Simulation summary

Bi₂Te₂S, ultrathin sheet, 2L, θ = 180°, Te atop Te by rVV10 → calculated Eg (direct) 0.974 eV
tetragonal ordered AlAs₀.₅P₀.₅ [P-4m2, tetragonal], 3/3 superlattice by PBEsol → volume 21.7 Å³/atom
tetragonal LaScAl₂O₆ [P4/mmm, tetragonal], 2/2 superlattice by PBEsol → volume 10.1 Å³/atom
orthorhombic ScVAlAs [Pmn2₁, orthorhombic] by PBEsol → unit-cell parameter a 3.734 Å, cell length b 6.719 Å, unit-cell parameter c 5.187 Å, crystallographic density Dx 5.048 g/cm³, mean nearest-neighbour distance 2.563 Å, mean separation ⟨d⟩ between aluminum and its 10 closest neighbors 2.721 Å
Cd2Mg2SeTe3 [Pmm2] by PBE → crystallographic density Dx 4.562 g/cm³, mean nearest-neighbour distance 2.732 Å, unit-cell parameter a 4.572 Å, cell length b 9.148 Å, unit-cell parameter c 6.399 Å, mean separation ⟨d⟩ between magnesium and its 4 closest neighbors 2.763 Å
monoclinic Ru₂NiPtGeSi₃ [Pm, monoclinic], 2/2 superlattice by PBE → density of electronic states g(E) within roughly 0.4 eV on either side of the Fermi level 0.295 states/eV per atom
BiSbSe₂Te, ultrathin sheet, 2L, θ = 180°, Se atop Se by PBE+D3(BJ) → electron affinity 4.67 eV
trigonal CoNiP₂ [P-3m1, trigonal] by PBEsol (remark: doubtful: it includes the strain energy of another functional's geometry) → formation energy -0.54 eV/atom
WSSe, sheet, two layers, turned 180°, S over W by MACE-MPA-0+D3(BJ) (machine-learned potential) → interlayer binding energy of the bilayer 0.516 J m⁻²
Y2In [P63/mmc] by LAK (remark: doubtful: it includes the strain energy of another functional's geometry) → formation energy -0.45 eV/atom
TaNbCN [Pmm2], 4 + 4 superlattice by MACE-MPA-0 (machine-learned potential) → volume 11.3 Å³/atom
SnTe2, sheet by PBE+D3 → work function φ 4.82 eV
monoclinic InGaSeS [Pm, monoclinic], 3/3 superlattice by r²SCAN (remark: doubtful: it includes the strain energy of another functional's geometry) → formation energy -0.62 eV/atom
PbSe, sheet, two layers, turned 180°, Pb over a hollow by r²SCAN (remark: doubtful) → ionization potential 6.33 eV
trigonal ordered Ta₀.₅Nb₀.₅C [P-3m1, trigonal] by PBEsol → crystallographic density Dx 11.30 g/cm³, mean nearest-neighbour distance 2.220 Å, unit-cell parameter a 3.086 Å, unit-cell parameter c 10.61 Å, mean separation ⟨d⟩ between carbon and its 6 closest neighbors 2.222 Å
SiGe [Pmma], 4 + 4 superlattice by GFN1-xTB (tight binding) → calculated VBM–CBM gap 0.25 eV; vs experiment: Si0.5Ge0.5 (alloy, amorphous): optical gap 1.43 eV (film, hydrogenated a-Si,Ge:H, about 50 at.% Ge, magnetron sputtered, Tauc plot)
orthorhombic Hf₄Pt₂AlGa [Pmmm, orthorhombic], 2/2 superlattice by MACE-MPA-0 (machine-learned potential) → formation energy -0.67 eV/atom
MgCdZn2S3Te [Pmm2], 1 + 1 superlattice by PBE → formation energy -0.80 eV/atom
HfMoCN [P3m1], 1 + 1 superlattice by r²SCAN → calculated VBM–CBM gap 0.00 eV
orthorhombic In₂AlGaAs₂P₂ [Pmm2, orthorhombic], 1/1 superlattice by PBEsol → electron band mass 0.06 m0
KNaH2O2 [Pm] by PBE → calculated VBM–CBM gap 2.63 eV
orthorhombic Ta₃Nb₃As₂P₄ [Imm2, orthorhombic], 1/1 superlattice by SevenNet-0 (machine-learned potential) → bulk modulus 171 GPa
In2GaAlSb2As2 [Pm], 1 + 1 superlattice by PBE → crystallographic density Dx 5.011 g/cm³, mean nearest-neighbour distance 2.605 Å, unit-cell parameter a 7.206 Å, cell length b 4.376 Å, unit-cell parameter c 7.563 Å, conventional unit cell angle β 90.08 degrees
gallium(II) selenide (GaSe), ultrathin sheet, 2L, θ = 180°, Se atop Se by PBE+D3(BJ) → interlayer binding energy of the bilayer 0.196 J m⁻²